triclinic C9H9Br3 in P-1 was studied in hybrid DFT (HSE06), where its theoretical band gap equals 4.26 eV.

Within hybrid DFT (HSE06), Rb4Ce3ThS8 in R-3m is found to have a theoretical band gap of 0.00 eV.

Within hybrid DFT (HSE06), orthorhombic SnMoO4 in Cmmm is found to have a theoretical band gap of 1.05 eV.

Within r2SCAN+U+rVV10, monoclinic C2H9Cl2NNiO4 in P2_1 is found to have a theoretical band gap of 4.01 eV.